r2SCAN gives Ti2AlC (P63/mmc, No. 194) (MAX phase, uniaxial tension along [2-1-10], all other stress components relaxed) a spacing of the Al-Al neighbours stretched most by the load at 12.5% strain in tension of 3.436 Å, a spacing of the Al-Al neighbours stretched most by the load at 15% strain in tension of 3.513 Å, a spacing of the Al-Al neighbours stretched most by the load at 17.5% strain in tension of 3.589 Å, a spacing of the Al-Al neighbours stretched most by the load at 20% strain in tension of 3.666 Å, a spacing of the Al-Al neighbours stretched most by the load at 21.2% strain in tension of 3.704 Å and a spacing of the Al-Al neighbours stretched most by the load at 22.5% strain in tension of 3.742 Å.
r2SCAN predicts that PtAl2 (Fm-3m, No. 225) (CaF2-type lattice, uniaxial strain perpendicular to (100), no lateral (Poisson) relaxation) has a spacing of the Al-Al neighbours stretched most by the load at 15% strain in tension of 3.392 Å, a spacing of the Al-Al neighbours stretched most by the load at 18% strain in tension of 3.480 Å, a spacing of the Al-Al neighbours stretched most by the load at 21% strain in tension of 3.569 Å and a spacing of the Al-Al neighbours stretched most by the load at 24% strain in tension of 3.657 Å.